Calculated properties

Sc6N5 in C2/m, #12, (021) surface plane by DFT (LDA) -> E_surf 2.14 J/m2